Simulation summary

1. Hf2GeSiO8 (I-4m2), Ta atom occupying a Ge lattice site, 1/4 substitution: DFT-HSE06 computed widest band gap in the vicinity of the Fermi level 4.678 eV, computed HOMO-LUMO energy gap ΔEHL 1.368 eV, net spin magnetization integrated over the cell 1 Bohr magnetons, largest atomic spin magnetic moment 0.251 Bohr magnetons
2. MnCo4Ni3 (P-4m2), Fe atom occupying a Co lattice site (site 3 of 3), x_Fe = 12.5%: DFT-PBEsol density of electronic states g(E) within roughly 0.4 eV on either side of the Fermi level 1.151 states/eV per atom, spin polarization near the Fermi level -23.83 %, net spin magnetization integrated over the cell 22.85 Bohr magnetons, largest atomic spin magnetic moment 2.950 Bohr magnetons
3. Fe2Cu4PtNi (Amm2): DFT-r2SCAN volume 12.2 Å3/atom
4. ordered Cs0.5Rb0.5H (P4/mmm): DFT-PBE (remark: doubtful: it includes the strain energy of another functional's geometry) excess enthalpy over a mechanical mixture of Fm-3m RbH and Fm-3m CsH 10.52 meV/atom